Calculated properties

formula; symmetry; system; theory; remark; result
pair of neutral Re and Ir atoms in vacuum; -; lowest state found, head-on (180° c.m. scattering), c.m. energies; scalar-relativistic r2SCAN; not checked against measurements; "r_min at 300 eV 0.995 Å; r_min at 1000 eV 0.768 Å; r_min at 3000 eV 0.584 Å"
non-crystalline In–Ga–Zn oxide with [In]:[Ga]:[Zn] = 1:1:2; -; O atom (neighbours Ga at 1.86 Å (which has 4 O), In at 2.07 Å (6 O), In at 2.09 Å (5 O)), quenched sample no. 8, free of defects; DFT-r2SCAN; "not checked against measurements; a learned potential made the glass"; initial-state oxygen 1s core-electron binding energy minus its mean value in the film without defects 0.07 eV
reaction Hf(cyclo[CCHCHCHCH])Cl* → Hf(cyclo[CCHCHCHCH])* + Cl* on Hf/N-terminated HfN(100); -; -; harmonic transition-state theory on RPBE//rev-vdW-DF2; -; "log10 of the forward rate coefficient in s⁻¹ at 200 °C 0.3; log10 of the forward rate coefficient in s⁻¹ at 300 °C 2.5; log10 of the forward rate coefficient in s⁻¹ at 400 °C 4.0; log10 of the reverse rate constant in s⁻¹ at 300 °C, per site at unit coverages 8.2"
O interstitial near the o-HfO₂(100)/a-SiO₂ interface; -; 0.1 Å into the orthorhombic HfO2 from interface 1, bonded to 4 Hf at charge +1, bonded to 3 Hf at charge -2; DFT-r2SCAN; "one site in one model; shallow levels aren't counted; the defect moves or rebonds away from this site; its depth differs with its charge"; "lowest-energy charge state with the Fermi level at the valence-band maximum of orthorhombic HfO₂ 1 e; favored charge state at E_F = E_C of orthorhombic HfO₂ -2 e"
zinc-blende AlP; -; F interstitial defect, in the q = -1 charge state; DFT-r2SCAN; rough, as an atom is too loosely held to be harmonic; "on-site force constant of F along the softest direction 3.9 eV/Å²; on-site IFC of F (intermediate axis) 5.3 eV/Å²; on-site spring constant k_max of fluorine in the direction of greatest stiffness 6.0 eV/Å²"
polar Pca2₁ phase of Hf₀.₇₅Zr₀.₂₅O₂ with 6.25 cat.% Ga and compensating vacancies on 1.56% of O sites; -; zero stress, one Hf₂₃Zr₇Ga₂O₆₃ SQS supercell, coherent switching, oxygen moving across the cation planes, Pbcm pathway; DFT (LDA); not checked against measurements; "barrier height for polarization switching 141.7 meV per formula unit; ΔE(reversed − initial), same dopant site occupancy 5.2 meV per formula unit; P_s = ΔP/2 along the c axis 70.1 μC cm⁻²"
α-cristobalite SiO₂(101) surface with 4.9 single silanol groups per nm²; -; "band of the O-H stretch of OH bonded to Hf (the 2nd highest in wavenumber of 3 such; one mode per cell) at the reacting site before the step Hf-O-H* + Ti(OMe)4 → Hf-O-Ti(OMe)3* + MeOH (earlier: HfCl4 binds at O-H and loses Cl as HCl, then H2O replaces the grafted group's Cl with OH, releasing HCl (three times)), computational cell 1.6 nm² in area"; DFT-PBEsol; not checked against measurements; IR intensity per cell with the field normal to the surface 1.2 km/mol
single Zn adatom at a close-packed step on the Al(100) surface; -; -; RPBE; the same calculation in r2SCAN+rVV10 missed its lab check on barriers; "upper-terrace diffusion barrier (hopping) 0.465 eV; migration barrier along the step bottom, by hopping 0.281 eV; interlayer hopping barrier E_a, upper step edge → lower terrace 0.477 eV; ΔE_ES for the hopping mechanism, E_TS(descent) − E_TS(terrace) 0.010 eV; downhill exchange barrier at the step, from the upper edge 0.534 eV; Ehrlich–Schwöbel barrier via atomic exchange (saddle-point energy at the step minus that on the terrace) 0.067 eV"
monoclinic ZrO₂; P2₁/c; Zr-site Nb complexed with Zr-site Sc, charge +1, spin 1/2, about C1 symmetry, nucleus: Nb with 7 O at 1.87 to 2.32 Å, part of the defect, 4.27 Å from the atom with the most spin; r2SCAN on HSE06 geometries; a lower, rearranged state exists; net spin within the atom's Voronoi cell -0.001 electrons
bilayer of ZrSSe (S-Zr-Se from the bottom) sliding from AbC AbC to AbC BcA stacking; -; stacking written from the bottom layer up, anion sites capitalized; DFT (LDA); "not checked against measurements; the LDA lacks long-range dispersion"; layer–layer binding energy E_b in the AbC AbC stacking 13.72 meV/Å^2
reaction Co(tmeda)Cl2(g) + CH3CH(CH3)OH(g) → Co(s) + tmeda(g) + CH3C(CH3)O(g) + 2 HCl(g); -; tmeda: tetramethylethylenediamine; ωB97M(2) with measured sublimation enthalpies; the same calculation in ωB97M-V missed its lab check; reaction enthalpy at 298 K 2.16 eV
wurtzite AlN; P6₃mc; Al-site Ga complexed with a H interstitial defect, charge 0, spin 1/2, about Cs symmetry, nucleus: N with 4 Al at 1.88 to 1.90 Å, 2.32 Å from the atom with the most spin; PBEsol on HSE06 geometries; this charge is never the stable one; "isotropic ¹⁴N hfcc 7.30 MHz; ¹⁴N anisotropic hyperfine constant b (A∥ = a + 2b) 3.05 MHz; C_Q(¹⁴N) -0.05 MHz; net spin within the atom's Voronoi cell 0.058 electrons"